When one impact of a neutral 25 eV Ar atom on (100)-oriented Si0.5Ge0.5 (2×1 surface reconstruction, termination of 1 H/dimer atom) (incident along the surface normal, on a trajectory passing 0.67 Å from the H atom 1.4 Å above the top and 1.18 Å from the Ge atom at the top, substrate at 0 K, at the moment of maximum force on the projectile) is calculated with r²SCAN molecular dynamics (remark: one trajectory, not a mean), the F_net on the projectile is 11.7 eV/Å, the internuclear distance between the projectile and the closest Ge atom is 1.92 Å, the depth z of the projectile (z = 0 at the topmost host atom, z > 0 below) is -0.77 Å and the E_kin of the projectile is 12.74 eV.

When the reaction TiCpCl3* → TiCl3* + (Cp)* on Si/Ti-terminated C54-TiSi2(131) (axes a < b < c) is calculated with r²SCAN+rVV10//rev-vdW-DF2 (remark: the same calculation in rev-vdW-DF2 missed its lab check; it probably has a faster way to split; DFT didn't follow the whole path), the E_TS − E_IS, with the adsorbed reactant as initial state is 1.20 eV and the transition-state level on the energy profile, with the gas-phase reactant as zero is -1.71 eV.

We ran HSE06-D3(BJ)//r²SCAN+rVV10 on the reaction Al(CH3)2* → AlCH3* + CH3* (decomposition of an adsorbed fragment; the group's CH3 moves to a surface Ge atom that is three or more bonds from its site, and its Al atom bonds to a surface Ge atom that is two bonds from its site) at the two atoms of one dimer (Ge-Al(CH3)2 and Ge-CH3) on clean Ge(001)-(2×1) apart from the reaction site (2.56 nm² supercell) (remark: not checked against measurements; a state with two lone dangling bonds may have a lower, spin-polarized form) and found that its energy of the products relative to the reactants is -0.05 eV.

When perovskite SrTiO3 with 4 Sr replaced by Ba and 4 Ti by Hf in a supercell of 8 formula units (single SQS, unstressed, space group Cc (No. 9)) is calculated with r²SCAN+rVV10 (remark: not checked against measurements), the theoretical energy gap is 3.08 eV.

When a surface O atom (bonded to 2 Hf, and to Al of the adsorbate; 0.1 Å above the adsorbate-free surface's top heavy atom; one of 2 alike) beside reacted AlMe2(OiPr) (split into C4H10AlO (on Hf and O) and CH3 (on Hf)) on bare monoclinic HfO2(001) (coverage 0.95 per nm²) is calculated with PBEsol ΔSCF on r²SCAN+rVV10 geometries (remark: its lab check passed, but had no case like this; the surface is metastable, as it has a lower form; other products may be lower), the O 1s binding energy (referenced to the vacuum level of the adsorbate-free surface, calibrated to one measured line) is 536.21 eV and the ΔE_B(O 1s) relative to the substrate line is 0.03 eV.

When the reaction SiH4* → SiH3* + H* on Si-terminated Mo3Si(110) precovered with 17.7 F per nm² (1.35 nm² cell) is calculated with optB88-vdW//rev-vdW-DF2 (remark: the same calculation in rev-vdW-DF2 missed its lab check on clean surfaces' barriers; the barrier may be too high, as the path starts above the reactants' lowest state; the surface itself rearranges; the layer rearranges into a higher form than its reference, and a lower one may exist), the transition-state level on the energy profile, with the gas-phase reactant as zero is 2.00 eV.

When interstitial C near the interface of SiO2 on the polar faces of 4H-SiC (model 3) (5.0 Å into the amorphous SiO2 from interface 2, the C face, (000-1), of 4H-SiC against SiO2, bonded to 1 O + 1 Si at charge +2, bonded to 1 O + 2 Si at charge -2) is calculated with hybrid DFT (HSE06) (remark: one site in one model), the total spin magnetic moment (q = -1) is 1 μ_B, the shortest interatomic distance from the C atom to a bonded neighbour, O, charge state -1 is 1.336 Å, the IAO charge on the carbon atom (q = -1) is -0.49 e and the largest Hirshfeld-projected spin on any one atom, an C atom, charge state -1 is 0.48 μ_B.

When a regular Hf atom (as a self-trapping site) near the interface of HfO2/SiO2 on Si(001) (2.8 Å into the amorphous HfO2 from interface 3, the second interface of SiO2 with HfO2, at a site bonded to 5 O, Fermi level at the VBM of Si) is calculated with HISS (remark: one site in one model; not checked against measurements), the E_form in charge state q = 0, referenced to the as-built neutral configuration is 0.00 eV.

When the reaction HfCp(NH)Cl2* → HfCp(NH)Cl* + Cl* on Hf/N-terminated HfN(100) is calculated with r²SCAN+rVV10//rev-vdW-DF2 (remark: the same calculation in rev-vdW-DF2 missed its lab check), the E_TS − E_IS, with the adsorbed reactant as initial state is 0.09 eV.

We ran r²SCAN+rVV10 on MoO2Cl2 on the GaN(0001) surface with three F atoms per four top-layer Ga (coverage 0.95 × 10¹⁴ cm⁻², molecular state) (remark: the slab has an unscreened polarization field; a bond of the surface opens) and found that its shortest bond from adsorbate Mo to surface F is 2.16 Å, its shortest bond from adsorbate O to surface Ga is 1.98 Å, its largest change in d(Mo–O) from the free to the adsorbed molecule is 0.063 Å and its largest change in d(Mo–Cl) from the free to the adsorbed molecule is -0.043 Å.

When the reaction Ni(iPr-dad)2* → Ni(CH3CH(CH3)NCHCHNC(CH3)CH3)(iPr-dad)* + H* on Al/Ni-terminated NiAl(110) precovered with 1.8 CH3CH(CH2)CH3 per nm² (1.64 nm² cell, iPr-dad: 1,4-diisopropyl-1,4-diazabutadiene) is calculated with RPBE//rev-vdW-DF2 (remark: the reactant is unbound in this method, so this means little), the E_TS − E_IS, with the adsorbed reactant as initial state is 1.07 eV.

When interstitial H near the Al2O3/Al0.25Ga0.75N(0001) interface (5.0 Å into the Al0.25Ga0.75N from interface 2, the N face, (000-1), of Al0.25Ga0.75N against Al2O3, bonded to 1 N at charge +1, bonded to 2 Al + 1 Ga at charge -1) is calculated with DFT (r2SCAN) (remark: one site in one model; one charge is only metastable; the same calculation in HSE06 missed its lab check), the (+1/0) charge transition level above the VBM of Al0.25Ga0.75N is 3.70 eV.

We ran ωB97M-V//ωB97X-D3(BJ) on gaseous LaH(NMe2)2 (name: bis(dimethylamido)hydridolanthanum) (remark: not checked against measurements) and found that its vertical IE is 7.61 eV, its adiabatic IP is 6.89 eV, its vertical electron affinity is 0.17 eV, its EA (adiabatic) is 0.29 eV and its vertical photodetachment energy of the anion is 0.43 eV.

When WS2 (2H polytype, P63/mmc) containing 7.7×10²⁰ Os atoms per cm³ on 4.17% of its W lattice sites (bulk layered, fixed cell of the undoped crystal (r2SCAN+rVV10), periodic neutral dopants, C2v site, SOC excluded) is calculated with HSE06 on r²SCAN+rVV10 geometries (remark: not checked against measurements), the shift of the lowest split CBM level upon doping is -0.237 eV, the spectral weight of the lowest level formed by splitting of the conduction band edge E_c is 14 %, the energy shift on doping of the second-lowest component of the split conduction band minimum is -0.158 eV, the spectral weight of the second-lowest level of the split conduction band edge is 12 %, the doping-induced shift of the third-lowest CBM sublevel is -0.026 eV and the percentage spectral weight of the third-lowest split CBM level is 39 %.

We ran r²SCAN ΔSCF on r²SCAN+rVV10 geometries on a Sn atom (bonded to 4 F) of intact adsorbed SnF4 on clean Cu(111) (surface coverage 1.14 nm⁻²) (remark: not checked against measurements; partly dissociated, with a bond stretched by over 18%) and found that its XPS chemical shift of Sn 3d5/2 vs. Sn bonded to 4 F in SnF4(g) (adsorbate-free surface work function added) is -4.53 eV, its Sn 3d5/2 binding-energy shift excluding final-state relaxation, with the pre-adsorption surface work function added (reference: Sn bonded to 4 F in gas-phase SnF4) is -1.69 eV and its final-state (FS) term of the Sn 3d5/2 CLS (ref. Sn bound to 4 F in SnF4 gas, adsorbate-free surface WF added) is -2.84 eV.

We ran r²SCAN+rVV10//rev-vdW-DF2 on SiH(CH3)3/Ir(111) with 3.1 acac nm⁻² preadsorbed (1.61 nm² cell, acac: acetylacetonate) (remark: the same calculation in rev-vdW-DF2 missed its lab check on clean surfaces; the layer has a lower arrangement that the search missed; the search may have missed a lower arrangement of the layer) and found that its surface binding energy of the adsorbate, E_b (negative if bound) is -0.40 eV.

When a regular Ga-O bond near the interface of Al2SiO5-covered GaN(0001) (0.1 Å into the amorphous Al2SiO5 from interface 1, the Ga face, (0001), of GaN against Al2SiO5, total charge 0, reaction: Ga-O + H2 → Ga-H + H-O) is calculated with r²SCAN + harmonic transition-state theory (remark: one path at one site in one model; only H's modes are counted, with one too many at the saddle; no tunnelling; not checked against measurements), the k_f,H/k_f,D at 125 °C is 1.1 and the k_f,H/k_f,D at 400 °C is 1.1.

When gaseous Sn(tBu)(NMe2)3 (name: (tert-butyl)tris(dimethylamido)tin) is calculated with binary-encounter-Bethe (BEB) theory on G0W0 levels//ωB97X-D3(BJ) (remark: not checked against measurements), the ionization rate constant K_iz for Maxwellian electrons at T_e = 2 eV is 1.6e-15 m³/s, the ionization rate constant K_iz for Maxwellian electrons at T_e = 3 eV is 1.1e-14 m³/s, the ionization rate constant K_iz for Maxwellian electrons at T_e = 5 eV is 6.2e-14 m³/s and the ionization rate constant K_iz for Maxwellian electrons at T_e = 10 eV is 3.1e-13 m³/s.

We ran PBEsol (partly with r²SCAN force constants) + T-matrix on an Al interstitial (Al_{i}) in cubic diamond (C) (charge state -1) (remark: not checked against measurements; from a small supercell, whose images affect the defect strongly) and found that its lowest-lying phonon scattering resonance frequency, phase-shift derived, sharp or broad is 9.8 THz.

We ran r²SCAN+rVV10 on single Nb atom on freestanding pristine monolayer 1T-PtS2 (remark: this method missed its lab check) and found that its ΔE_TS for atom permeation, referenced to the gas-phase atom is -4.05 eV and its energy of the penetration transition state referenced to bulk Nb is 2.71 eV.

When solid Y(ptac)3(bipy) (molecular crystal, space group P-1, 2 formula units per primitive cell, hypothetical packing copied from the Er analogue) is calculated with rev-vdW-DF2, the crystal density is 1.497 g/cc.

When a Na dopant on an Al site (Na_{Al}) in 2H-AlN (charge +1, spin 3/2, about C3v symmetry, nucleus: Al with 4 N at 1.87 to 1.88 Å, 1.88 Å from the atom with the most spin, mean of 6 alike) is calculated with r²SCAN on HSE06 geometries (remark: the isotropic part lacks core polarization), the ²⁷Al Fermi contact coupling A_iso is -8.94 MHz and the ²⁷Al anisotropic hyperfine constant b (A∥ = a + 2b) is 0.24 MHz.

When an In atom (neighbours O at 2.05, 2.12, 2.18, 2.19 and 2.22 Å; nearest metal Zn at 3.06 Å; 4.6 Å from the defect) at an O vacancy with one H 2.5 Å away (charge 0; as H on metal; the missing O was bonded to 3 In; the metals nearest to the vacant site are In at 2.1 Å, In at 2.1 Å, In at 2.2 Å, Zn at 2.9 Å and Ga at 3.5 Å) in amorphous InGaZnO4 generated with a cooling rate of 3 K/ps is calculated with LAK on r²SCAN geometries (remark: a learned potential made the glass; it may ionize in a larger cell; this form is never the stable one in HSE06), the s-orbital spin population in the atom's PAW sphere is 0.005 electrons, the p component of the local spin magnetization in the PAW sphere is 0.004 electrons and the on-site d spin population (PAW sphere) is 0.001 electrons.

We ran HSE06 on r²SCAN geometries on an H atom (neighbours Zn at 1.74 Å (which has 3 O), In at 2.00 Å (5 O); nearest O at 2.67 and 2.87 Å) at an O vacancy holding one H (charge +1; as H on metal; the missing O was bonded to 2 In and 1 Zn; nearest metals Zn at 2.0 Å, In at 2.1 Å, In at 2.5 Å, Zn at 2.8 Å and Zn at 3.2 Å) in amorphous In-Zn oxide (In:Zn = 1:5) (remark: such values missed their lab check, which had only other elements; a learned potential made the glass) and found that its NQCC C_Q for ²H is 0.057 MHz and its EFG asymmetry parameter η is 0.17.

We ran DFT (r2SCAN) on an In atom (bonded to 6 O; 3.41 Å from the defect) at interstitial H (charge -1; as a hydroxyl; nearest metals In at 2.6 Å, In at 2.7 Å, In at 3.2 Å, In at 3.2 Å and In at 3.4 Å) in amorphous In-Zn-O with In:Zn = 1:1 (remark: not checked against measurements; a learned potential made the glass; it may ionize in a larger cell; metals trap two of the electrons, and in HSE06 such forms are almost never as stable as charge +1; without the cell's charged background, about 0.2 eV higher per unit of positive charge; with the core hole its sign may differ) and found that its initial-state chemical shift of the In 1s binding energy from its mean in the defect-free film is -0.19 eV and its In 1s BE shift (initial state only, same atom, defective minus pristine) is -0.16 eV.

We ran r²SCAN+rVV10 on the reaction Zr-O + CH3OH → Zr-OCH3 + H-O of one molecule with one Zr-O bond in amorphous ZrO2 (at one 2.02 Å bond picked for a low transition state, with the attacked Zr bonded to 6 O, and the leaving O to 3 Zr at angles of 130° and 132° to the bond) (remark: this method missed its lab check on reaction energies; a learned potential made the glass; other bonds change too; the search is unsure in glasses with a metal; the attacked bond doesn't fully break) and found that its ΔE_r with respect to the isolated gas molecule and the empty glass host (exothermic if < 0) is 0.24 eV.

We ran HSE06 on r²SCAN+rVV10 geometries on centrosymmetric orthorhombic (Pbcn) HfO2 with Ce dopants on 12.5% of the metal sites (epitaxially strained to the (001) plane of the polar phase at -2% biaxial strain, in its own lowest-energy orientation, single Hf28Ce4O64 SQS) (remark: not checked against measurements) and found that its theoretical energy gap (counting any defect levels) is 3.96 eV.

We ran DFT (r2SCAN) on an O atom (bonded to 3 In and 1 Ga; 2.58 Å from the defect) at an O vacancy holding two H (charge +2; as one H on metal and a hydroxyl; the missing O was bonded to 2 In and 1 Ga; nearest metals Ga at 1.9 Å, In at 2.2 Å, In at 2.2 Å, In at 3.4 Å and In at 3.7 Å) in amorphous In-Ga-O with In:Ga = 2:1 (remark: such values missed their lab check; a learned potential made the glass) and found that its C_Q(¹⁷O) is -2.22 MHz and its EFG asymmetry parameter η is 0.56.

We ran HSE06 ΔSCF on r²SCAN+rVV10 geometries on a surface O atom (bonded to 2 Al, and to Si of the adsorbate; 1.9 Å below the adsorbate-free surface's top heavy atom) beside reacted SiHCl3 (split into Cl2HSi (on O) and Cl (on Al)) on amorphous Al2O3 surface at a coverage of 7.2 F atoms per nm² (surface coverage 0.90 nm⁻²) (remark: its lab check passed, but had no case like this; one small patch, and a learned potential made the glass; the surface is metastable, as it has a lower form; other products may be lower) and found that its O 1s binding energy (referenced to the vacuum level of the adsorbate-free surface, calibrated to one measured line) is 538.67 eV and its ΔE_B(O 1s) relative to the substrate line is 0.95 eV.

We ran RPBE on a 6-atom Fe cluster on TiN(111), with a full layer of O in the places of the next N (unreacted with the surface) (remark: the same calculation in r2SCAN+rVV10 missed its lab check; an idealized termination) and found that its total energy difference, heaped or upright configuration minus flat-lying configuration is -0.75 eV.

We ran TASK on near-interface H interstitial in Al2O3/Si(001) (3.7 Å into the Si from interface 1, the upper (001) face of Si against Al2O3, bonded to 2 Si at charge +1, bonded to 1 Si at charge -1) (remark: one site in one model; shallow levels aren't counted; its depth differs with its charge) and found that its thermodynamically stable charge state with the Fermi level at the Si valence band maximum is 1 e and its q at E_F = E_CBM of Si is -1 e.

We ran LAK on r²SCAN geometries on an O atom (bonded to 1 In and 2 Ga at 1.86 to 2.20 Å) in amorphous In-Ga-O with In:Ga = 1:2 (pristine structure from quench run 8) (remark: such values missed their lab check; a learned potential made the glass) and found that its C_Q(¹⁷O) is 2.65 MHz.